First-principles data

Within DFT (PBE), Ge4S3Se5 [C2, monoclinic] ((001) biaxial strain, ε = -2%) is found to have an a-axis length of 11.03 angstrom, a lattice constant b of 5.822 angstrom, a c-axis length of 11.15 angstrom, a density ρ of 3.990 g cm⁻³, a nearest-neighbor distance averaged over all atoms of 2.312 angstrom and a minimum first-shell distance around Ge of 2.256 angstrom.

Within DFT (PBEsol), SiGe [P3m1, trigonal] (P = 4 GPa) is found to have an a-axis length of 3.856 angstrom, a c-axis length of 12.74 angstrom, a density ρ of 4.079 g cm⁻³, a nearest-neighbor distance averaged over all atoms of 2.357 angstrom, a minimum first-shell distance around Ge of 2.366 angstrom and a distance from Ge to its farthest first-shell neighbor of 2.424 angstrom.

An atomically thin sheet of Hf2Zr2Se4Te3S (uniaxial strain εxx = -2%, x ∥ shortest lattice vector) was studied in DFT (PBEsol), where its a-axis length equals 7.360 angstrom, its lattice constant b equals 13.08 angstrom, its nearest-neighbor distance averaged over all atoms equals 2.659 angstrom, its thickness d from the bottommost to the topmost atom equals 3.468 angstrom, its minimum first-shell distance around Hf equals 2.508 angstrom and its distance from Hf to its farthest first-shell neighbor equals 2.891 angstrom.

Within DFT (PBEsol), CdZn2O3 [Imm2, orthorhombic] ((001) biaxial strain, ε = +2%) is found to have an a-axis length of 3.378 angstrom, a lattice constant b of 10.25 angstrom, a c-axis length of 4.583 angstrom, a density ρ of 6.096 g cm⁻³, a nearest-neighbor distance averaged over all atoms of 2.011 angstrom and a minimum first-shell distance around Zn of 1.973 angstrom.

Within DFT (PBEsol), InGa2Bi3 [P3m1, trigonal] ((0001) biaxial strain, ε = -1.6%) is found to have an a-axis length of 4.488 angstrom, a c-axis length of 11.39 angstrom, a density ρ of 7.369 g cm⁻³, a nearest-neighbor distance averaged over all atoms of 2.760 angstrom, a minimum first-shell distance around Bi of 2.735 angstrom and a distance from Bi to its farthest first-shell neighbor of 2.895 angstrom.

Within DFT (PBE), PtPdSi2 [Pmc21, orthorhombic] (uniaxial strain ∥ [010]: -0.75%) is found to have an a-axis length of 3.566 angstrom, a lattice constant b of 6.034 angstrom, a c-axis length of 5.645 angstrom, a density ρ of 9.777 g cm⁻³, a nearest-neighbor distance averaged over all atoms of 2.446 angstrom and a minimum first-shell distance around Si of 2.428 angstrom.

Within DFT (PBE), Ga4NAs3 [Cmmm, orthorhombic] (P = 12 GPa) is found to have an a-axis length of 7.349 angstrom, a lattice constant b of 9.905 angstrom, a c-axis length of 3.378 angstrom, a density ρ of 6.991 g cm⁻³, a nearest-neighbor distance averaged over all atoms of 2.378 angstrom and a minimum first-shell distance around Ga of 2.257 angstrom.

Experimentally, LuAlO3 (P63/mmc) has a = 3.614, c = 10.5 Å. Experimentally, LuAlO3 (perovskite, Pnma) has a density of 8.3 g/cm³ (single crystal, Ce-activated). Within DFT (PBEsol), LuAlO3 (LuAP) [P63/mmc, hexagonal] is found to have an a-axis length of 3.369 angstrom, a c-axis length of 11.49 angstrom, a density ρ of 7.348 g cm⁻³ and a nearest-neighbor distance averaged over all atoms of 1.928 angstrom.

Within rVV10, CdSn3O4 [P4mm, tetragonal] is found to have an a-axis length of 3.966 angstrom, a c-axis length of 9.465 angstrom, a density ρ of 5.939 g cm⁻³ and a nearest-neighbor distance averaged over all atoms of 2.249 angstrom.

KBiZr2O6 [Pmm2, orthorhombic] was studied in DFT (PBE), where its a-axis length equals 4.144 angstrom, its lattice constant b equals 8.415 angstrom, its c-axis length equals 4.252 angstrom, its density ρ equals 5.897 g cm⁻³, its nearest-neighbor distance averaged over all atoms equals 2.157 angstrom and its minimum first-shell distance around O equals 1.983 angstrom.

Within DFT (PBEsol), SnGeSi2O8 [Imm2] is found to have an a-axis length of 6.179 angstrom, a lattice constant b of 6.321 angstrom, a c-axis length of 5.761 angstrom, a density ρ of 5.543 g cm⁻³, a nearest-neighbor distance averaged over all atoms of 1.812 angstrom and a minimum first-shell distance around O of 1.761 angstrom.

As measured, Ti5Si3 (P63/mcm) has a = 7.47, c = 5.16 Å (D8_8, Mn5Si3 type) and a density of 4.4 g/cm³. Within DFT-LDA, Ti5Si3 [P63/mcm] is found to have an a-axis length of 7.351 angstrom, a c-axis length of 5.024 angstrom, a density ρ of 4.571 g cm⁻³ and a nearest-neighbor distance averaged over all atoms of 2.524 angstrom.

Within DFT (PBE), Sn3Si2Ge5 [R3m, rhombohedral] is found to have an a-axis length of 4.219 angstrom, a c-axis length of 51.93 angstrom, a density ρ of 4.825 g cm⁻³, a nearest-neighbor distance averaged over all atoms of 2.542 angstrom, a minimum first-shell distance around Si of 2.439 angstrom and a distance from Si to its farthest first-shell neighbor of 2.635 angstrom.

TiW [Cmmm, orthorhombic] ((001) biaxial strain, ε = -3%) was studied in DFT (PBEsol), where its a-axis length equals 3.044 angstrom, its lattice constant b equals 4.372 angstrom, its c-axis length equals 4.568 angstrom, its density ρ equals 12.66 g cm⁻³, its nearest-neighbor distance averaged over all atoms equals 2.664 angstrom and its minimum first-shell distance around W equals 2.664 angstrom.

Within PBE+D3(BJ), TaMoS4 [P-6m2] (-1% biaxial strain in the (0001) plane) is found to have an a-axis length of 3.195 angstrom, a c-axis length of 12.03 angstrom, a density ρ of 6.326 g cm⁻³, a nearest-neighbor distance averaged over all atoms of 2.427 angstrom, a minimum first-shell distance around Ta of 2.445 angstrom and a distance from Ta to its farthest first-shell neighbor of 2.445 angstrom.

SnPbSi2Ge4 [Fmm2] (-1.5% biaxial strain in the (001) plane) was studied in DFT (PBEsol), where its a-axis length equals 8.138 angstrom, its lattice constant b equals 8.193 angstrom, its c-axis length equals 11.99 angstrom, its density ρ equals 5.589 g cm⁻³, its nearest-neighbor distance averaged over all atoms equals 2.488 angstrom and its minimum first-shell distance around Pb equals 2.620 angstrom.

Experimentally, MnSe (Fm-3m) has a density of 5.45 g/cm³. Within DFT (PBEsol), MnSe (manganese selenide) [Cmc21, orthorhombic] is found to have an a-axis length of 4.062 angstrom, a lattice constant b of 6.834 angstrom, a c-axis length of 6.681 angstrom, a density ρ of 4.797 g cm⁻³ and a nearest-neighbor distance averaged over all atoms of 2.461 angstrom.

Within PBE+D3(BJ), W3SnS6Se2 [Pm, monoclinic] is found to have an a-axis length of 5.867 angstrom, a lattice constant b of 3.267 angstrom, a c-axis length of 12.14 angstrom, a density ρ of 7.285 g cm⁻³, a nearest-neighbor distance averaged over all atoms of 2.449 angstrom and an interaxial angle β in the conventional cell of 90.23 deg.

MnFe3Ni4 [P2/m, monoclinic] ((001) biaxial strain, ε = +1.5%) was studied in DFT (PBEsol), where its a-axis length equals 4.382 angstrom, its lattice constant b equals 2.499 angstrom, its c-axis length equals 8.165 angstrom, its density ρ equals 8.619 g cm⁻³, its nearest-neighbor distance averaged over all atoms equals 2.468 angstrom and its minimum first-shell distance around Mn equals 2.487 angstrom.

Ba2ZrTiO6 [Pmm2, orthorhombic] (uniaxial strain ∥ [001]: +0.75%) was studied in r2SCAN meta-GGA, where its a-axis length equals 4.111 angstrom, its lattice constant b equals 8.127 angstrom, its c-axis length equals 4.207 angstrom, its density ρ equals 6.022 g cm⁻³, its nearest-neighbor distance averaged over all atoms equals 2.146 angstrom and its minimum first-shell distance around Ba equals 2.826 angstrom.

Within DFT (PBEsol), Pb2HfSnO6 [P4/m, tetragonal] is found to have an a-axis length of 5.716 angstrom, a c-axis length of 4.161 angstrom, a density ρ of 9.862 g cm⁻³, a nearest-neighbor distance averaged over all atoms of 2.175 angstrom, a minimum first-shell distance around O of 2.047 angstrom and a distance from O to its farthest first-shell neighbor of 2.081 angstrom.

Within DFT (PBEsol), SnPb3S4 [Cmmm, orthorhombic] is found to have an a-axis length of 8.295 angstrom, a lattice constant b of 11.73 angstrom, a c-axis length of 4.147 angstrom, a density ρ of 7.149 g cm⁻³ and a nearest-neighbor distance averaged over all atoms of 2.915 angstrom.

Within DFT (PBE), BaSrZr2O6 [Amm2] (+3% biaxial strain in the (010) plane) is found to have an a-axis length of 8.658 angstrom, a lattice constant b of 5.831 angstrom, a c-axis length of 6.136 angstrom, a density ρ of 5.396 g cm⁻³, a nearest-neighbor distance averaged over all atoms of 2.231 angstrom and a minimum first-shell distance around O of 2.069 angstrom.

Within DFT (PBE), Ag5CuSn2 [Pm] is found to have an a-axis length of 5.133 angstrom, a lattice constant b of 4.793 angstrom, a c-axis length of 6.009 angstrom, a density ρ of 9.438 g cm⁻³, a nearest-neighbor distance averaged over all atoms of 2.902 angstrom and an interaxial angle β in the conventional cell of 90.24 deg.